According to r²SCAN, an N vacancy with added F near the interface of Al2SiO5 on GaN(0001) (0.8 Å into the GaN from interface 2, the N face, (000-1), of GaN against Al2SiO5) (remark: one site in one model; includes a wider rearrangement of the stack; not checked against measurements) has a binding energy (positive if bound) relative to a free F atom (charge +2 before and after) of 6.41 eV, a binding energy (positive if bound) relative to a free F atom (charge +1 before and after) of 3.65 eV, a binding energy (positive if bound) relative to a free F atom (Fermi level at the VBM of GaN) of 6.22 eV and a binding energy (positive if bound) relative to a free F atom (Fermi level at mid-gap of GaN) of 5.39 eV.
According to HSE, a Si dangling bond (backed by three Si, a model of the Pb1 centre) with added F near the interface of SiO2 on Si(001) (model 2) (1.1 Å into the Si from interface 2) (remark: one site in one model; the site was built around H, so may be tight; a lower structure may be missing; not checked against measurements) has a binding energy (positive if bound) relative to a free F atom (charge 0 before and after) of 5.39 eV, a binding energy (positive if bound) relative to a free F atom (Fermi level at the VBM of Si) of 5.34 eV, a binding energy (positive if bound) relative to a free F atom (Fermi level at mid-gap of Si) of 5.39 eV and a binding energy (positive if bound) relative to a free F atom (Fermi level at the CBM of Si) of 5.38 eV.
At the r²SCAN level, an O vacancy with added F near the interface of monoclinic HfO2(001) on amorphous SiO2 (2.0 Å into the amorphous SiO2 from interface 1) (remark: one site in one model; a nearby site is lower; a lower state of another sort isn't counted; the passivant doesn't stay bonded at the defect; not checked against measurements) shows a binding energy (positive if bound) relative to a free F atom (charge 0 before and after) of 5.60 eV.
At the r²SCAN level, N substituting for O, with F added, near the a-Al2O3/a-InGaZnO4 interface (at a depth of 6.5 Å in amorphous InGaZnO4 from interface 1) (remark: one site in one model; includes a wider rearrangement of the stack; an unsure charge correction; its depth differs with its charge; not checked against measurements) shows a binding energy (positive if bound) relative to a free F atom (charge +6 before and after) of 5.15 eV and a binding energy (positive if bound) relative to a free F atom (Fermi level at the VBM of amorphous InGaZnO4) of 3.88 eV.
According to r²SCAN, C on O's site with added F near the interface of amorphous HfO2 on amorphous InGaZnO4 (0.9 Å into the amorphous InGaZnO4 from interface 1) (remark: one site in one model; includes a wider rearrangement of the stack; not checked against measurements) has a binding energy (positive if bound) relative to a free F atom (charge +2 before and after) of 3.32 eV, a binding energy (positive if bound) relative to a free F atom (charge +1 before and after) of 5.48 eV and a binding energy (positive if bound) relative to a free F atom (charge 0 before and after) of 3.49 eV.
At the r²SCAN level, a near-interface V_O–F defect in the a-Al2O3/β-Ga2O3(-201) stack (at a depth of 5.0 Å in amorphous Al2O3 from interface 1) (remark: one site in one model; a lower structure may be missing; not checked against measurements) shows a binding energy (positive if bound) relative to a free F atom (Fermi level at the VBM of β-Ga2O3) of 3.22 eV, a binding energy (positive if bound) relative to a free F atom (Fermi level at mid-gap of β-Ga2O3) of 4.73 eV and a binding energy (positive if bound) relative to a free F atom (Fermi level at the CBM of β-Ga2O3) of 6.24 eV.
According to HISS, an O vacancy with added F near the interface of nitrided SiO2 on the polar faces of 4H-SiC (0.9 Å into the amorphous SiO2 from interface 1, the Si face, (0001), of 4H-SiC against nitrided SiO2) (remark: one site in one model; not checked against measurements) has a binding energy (positive if bound) relative to a free F atom (charge +1 before and after) of 6.92 eV, a binding energy (positive if bound) relative to a free F atom (charge 0 before and after) of 4.60 eV, a binding energy (positive if bound) relative to a free F atom (Fermi level at the VBM of 4H-SiC) of 6.12 eV, a binding energy (positive if bound) relative to a free F atom (Fermi level at mid-gap of 4H-SiC) of 5.43 eV and a binding energy (positive if bound) relative to a free F atom (Fermi level at the CBM of 4H-SiC) of 4.95 eV.
According to r²SCAN, the F-decorated V_O near the interface of SiO2 on relaxed (unstrained) Si0.25Ge0.75(001) (at a depth of 0.0 Å in amorphous SiO2 from interface 1) (remark: one site in one model; not checked against measurements) has a binding energy (positive if bound) relative to a free F atom (Fermi level at the VBM of Si0.25Ge0.75) of 4.15 eV.